Simulation summary

At the r²SCAN level, NiGeO3 (R-3, rhombohedral) shows a net magnetization of 0.00 μB/atom.